DFT results

Compound, Space group, System, Method, Remark, Result
BaTaRuAs2, I-4m2, -, mBEEF, -, average DOS within approximately ±0.2 eV of the Fermi level 0.468 states/eV per atom
CaPtAs2O8, "C2/m, No. 12", ε_biax = +2% in the (001) plane, r²SCAN, without LO-TO splitting, highest phonon wavenumber at q = 0 (without LO–TO splitting) 942 cm^-1